Ag2Sc2CdInAl2 (Cmmm, orthorhombic) | r²SCAN | cell volume per atom: 19.3 Å3/atom
Fe2Pt6Ni (Fmmm, orthorhombic) | GGA-PBEsol | cell volume per atom: 13.9 Å3/atom
ordered Rb2S0.5Te0.5 (R-3m, rhombohedral) | WC | cell volume per atom: 43.9 Å3/atom
BaYSe2H (P4/mmm, tetragonal) | r²SCAN | cell volume per atom: 26.5 Å3/atom